{"compound": "clean (100) surface of TiN", "system": "one impact of a neutral 5 eV Cl atom, normal incidence, aimed 0.1 Å from the highest Ti atom, along a line passing 0.10 Å from Ti 0.2 Å below the top and 0.10 Å from N 2.2 Å below the top, slab at 0 K, depths measured down from the host's highest atom, negative above it", "method": "r2SCAN molecular dynamics", "remark": "the total energy wasn't well conserved; one trajectory, not a mean", "projectile kinetic energy at 1.3 fs [eV]": 7.80, "projectile kinetic energy at 10.8 fs [eV]": 8.41, "projectile kinetic energy at 20 fs [eV]": 8.38, "projectile kinetic energy at 31.2 fs [eV]": 0.55, "projectile kinetic energy at 39.2 fs [eV]": 1.27, "projectile kinetic energy at 57 fs [eV]": 2.24}